DFT results

Cl6 In1 Na3 in R3, rhombohedral, at 2 GPa
functional: hybrid DFT (HSE06)
lattice constant a: 6.764 Å
lattice constant c: 17.95 Å
density: 2.777 g/cm³
mean distance to the nearest neighbour: 2.567 Å
shortest distance from In to its first shell of neighbours: 2.502 Å
longest distance from In to its first shell of neighbours: 2.531 Å

La2CoGa8 in P4/mmm
functional: MACE-MPA-0 (machine-learned potential)
energy of formation: -0.5 eV/atom

Ag1 Al1 Ba1 F6 in P312, trigonal, at 1.5 GPa
functional: DFT (r2SCAN)
median energy of the optical transitions: 14.63 eV

As1 Sb1 Se1 Te2 in C2, monoclinic
functional: DFT (r2SCAN)
remark: doubtful: it includes the strain energy of another functional's geometry
energy of formation: 0.0 eV/atom